Computed values

* ScAgZn₂ (F4̄3m): r2SCAN lattice constant a 6.424 Å
* SrAu₂SnSe₄ (I222): PBEsol lattice constant a 6.799 Å, lattice constant b 7.897 Å, lattice constant c 8.058 Å, density 7.032 g/cm³, mean distance to the nearest neighbour 2.564 Å, mean distance from Se to its 2 nearest neighbours 2.514 Å
* Ga₄NP₃ (Cm), Te_P center (site 6 of 6), 1 out of 12: r2SCAN lattice constant a 12.32 Å, lattice constant b 3.754 Å, lattice constant c 12.82 Å, mean distance from the doped site to its 4 nearest neighbours 2.631 Å, change in volume per atom 2.974 %
* Ti₂FeIr (Fm3̄m), Ru_Fe center, 1 out of 8: PBEsol lattice constant a 6.046 Å, mean distance from the doped site to its 8 nearest neighbours 2.647 Å, change in volume per atom 0.676 %
* InGaSe₂ (P6̄m2), S_Se center (site 2 of 4), 1 out of 24: r2SCAN+D3(BJ) lattice constant a 3.875 Å, lattice constant c 32.98 Å, mean distance from the doped site to its 3 nearest neighbours 2.387 Å, change in volume per atom -0.489 %
* Sn₃Ge₂Si₇ (Pm): r2SCAN lattice constant a 7.078 Å, lattice constant b 4.068 Å, lattice constant c 9.912 Å
* BaIrNiCu (R3m), Co_Ir center, 1 out of 8: r2SCAN lattice constant a 4.231 Å, lattice constant c 16.23 Å, mean distance from the doped site to its 6 nearest neighbours 2.423 Å, change in volume per atom -0.052 %
* SnSb₄Se₇ (P3̄m1): r2SCAN+rVV10 lattice constant a 4.058 Å, lattice constant c 22.73 Å
* SrFeCoSi₂ (I4̄m2): PBEsol lattice constant a 3.954 Å, lattice constant c 10.27 Å, density 5.346 g/cm³, mean distance to the nearest neighbour 2.431 Å, shortest distance between two atoms 2.244 Å
* MoCoNi₂Si₅ (I4̄m2): r2SCAN lattice constant a 3.762 Å, lattice constant c 16.91 Å
* RhSnS (P1̄), Se_S center, 1 out of 12: r2SCAN lattice constant a 6.224 Å, lattice constant b 6.248 Å, lattice constant c 6.284 Å, mean distance from the doped site to its 4 nearest neighbours 2.507 Å, change in volume per atom 0.682 %
* Hg3Zn2Te5 (Cm), Bi substituting for Te (site 4 of 5), 1 in 15: r2SCAN lattice constant a 7.814 Å, lattice constant b 4.516 Å, lattice constant c 18.68 Å, mean distance from the doped site to its 4 nearest neighbours 2.722 Å, change in volume per atom 0.076 %
* Ge8SiC (Imm2), As substituting for Si, 1 in 5: r2SCAN lattice constant a 3.853 Å, lattice constant b 3.852 Å, lattice constant c 27.32 Å, mean distance from the doped site to its 4 nearest neighbours 2.468 Å, change in volume per atom 0.709 %
* CuBC4N4 (P-43m), Cl substituting for N, 1 in 16: PBEsol lattice constant a 5.406 Å, mean distance from the doped site to its nearest neighbour 1.651 Å, change in volume per atom 1.991 %
* SrCoO₂Br (Cmcm), Cl_Br center, 1 out of 6: r2SCAN (remark: doubtful: the cells may be in different spin or electronic states, so their differences needn't come from the stated change) lattice constant a 5.604 Å, lattice constant b 12.87 Å, lattice constant c 5.304 Å, mean distance from the doped site to its 5 nearest neighbours 3.203 Å, change in volume per atom -1.067 %
* AgCoF₄ (Cmmm), Ir_Co center, 1 out of 4: r2SCAN (remark: not the ground state) lattice constant a 7.246 Å, lattice constant b 7.390 Å, lattice constant c 3.171 Å, mean distance from the doped site to its 6 nearest neighbours 1.973 Å, change in volume per atom 3.020 %